Simulation summary

Formula & Space group & System & Functional & Remark & Result & experiment \\
\hline
rhombohedral CuNbO$_{3}$ & R$\bar{3}$, no. 148 & - & PBEsol+DMFT & - & largest lasting moment of a d shell in the paramagnet 0.052 μB; largest instantaneous moment of a d shell 1.324 μB & - \\
MgZnAl4O8 & R3m & - & PET-MAD-S 1.6 (machine-learned potential) & - & lowest optical phonon at the zone centre (negative if imaginary) 199.3 cm⁻¹; mean lattice thermal conductivity at 300 K 19.20 W/(m K); lattice thermal conductivity across the c axis at 300 K 17.50 W/(m K); lattice thermal conductivity along the c axis at 300 K 22.58 W/(m K); mean lattice thermal conductivity at 300 K with a single isotope of each element 19.83 W/(m K) & - \\
triclinic Cd$_{2}$Zn$_{4}$Se$_{4}$STe & P1, no. 1 & - & AM05 & - & hole mass (harmonic mean over directions) 0.246 m_e & - \\
monoclinic Cs$_{2}$CaCd$_{2}$S$_{4}$ & C2/m, no. 12 & - & BLYP & doubtful: it includes the strain energy of another functional's geometry & formation energy -1.2 eV/atom & - \\
tetragonal BaSrF$_{4}$ & P4/nmm, no. 129 & 2 + 2 superlattice & DFT-PBEsol & - & shear modulus (Hill average) 29.31 GPa; Young's modulus (Hill average) 76.79 GPa; Poisson's ratio (Hill average) 0.310; longitudinal speed of sound in a polycrystal 4.739 km/s; transverse speed of sound in a polycrystal 2.486 km/s; elastic Debye temperature 318.5 K & - \\
monoclinic SrCu$_{2}$Al & C2/m, no. 12 & - & DFT-HSE06 & doubtful: the k-mesh, or the interpolation on it, may be too coarse & density of states within about 0.4 eV of the Fermi level 0.447 states/eV per atom & - \\
rock-salt GaTe & Fm-3m & +0.75% biaxial strain in the (001) plane & DFT-HSE06 & - & calculated band gap 0.0 eV & unstrained GaTe (layered, C2/m): band gap 1.8 eV (0 K) \\
tetragonal Mg$_{2}$ScSn & P4/mmm, no. 123 & +2.4% biaxial strain in the (001) plane & DFT-HSE06 & - & lowest optical phonon at the zone centre (negative if imaginary) 137.4 cm⁻¹ & - \\
tetragonal MoCu$_{2}$Al & P4/mmm, no. 123 & - & DFT-PBEsol & - & resistivity times mean free path, ρλ (mean over directions) 12.55 10⁻¹⁶ Ω m²; resistivity times mean free path, ρλ (in the basal plane) 12.50 10⁻¹⁶ Ω m²; resistivity times mean free path, ρλ (along c) 12.64 10⁻¹⁶ Ω m²; Poisson's ratio (Hill average) 0.297; longitudinal speed of sound in a polycrystal 6.087 km/s; transverse speed of sound in a polycrystal 3.270 km/s & - \\
monoclinic Sc$_{6}$AsP$_{2}$Se$_{3}$ & C2/m, no. 12 & - & DFT (LDA) & - & volume 19 Å³/atom & - \\
delafossite ScCuO$_{2}$ & R$\bar{3}$m, no. 166 & -2.4% uniaxial strain along [1-100] & DFT-r2SCAN & without LO-TO splitting & highest zone-center phonon 704 cm-1 & - \\
CuSn2GaO4 & C2/m & +2% uniaxial strain along [001] & HSE12s & without LO-TO splitting & highest zone-center phonon 663 cm-1 & - \\